crystal & symmetry & theory & elastic shear modulus [GPa] & elastic modulus [GPa] \\
\hline
monoclinic titanium trisulphide & P21/m & r²SCAN+D4 & 26 & 64 \\
monoclinic InOsO4 & P21/c & r2SCAN & 85 & 225 \\
orthorhombic MnFeB2 & Amm2 & r2SCAN & 188 & 446 \\
orthorhombic Sr2CdAs2 & Cmc21 & r2SCAN & 27 & 67 \\
cubic MgZr3Tc2 & Fd-3m & r2SCAN & 35 & 97 \\
trigonal aluminum orthoarsenate & P3121 & r2SCAN & 27 & 64 \\
trigonal KNb6S8 & P-3 & r2SCAN & 63 & 157 \\
cubic Y4Pt3 & I-43d & r2SCAN & 13 & 38 \\
orthorhombic SrV3O7 & Pmmn & r²SCAN+U & 23 & 61 \\
rhombohedral MgMnHf2O6 & R3 & r²SCAN+U & 71 & 185 \\
cubic Y15WAu16 & Fm-3m & r2SCAN & 32 & 86 \\
monoclinic Co4Pt & P21/m & r²SCAN+rVV10 & 89 & 236 \\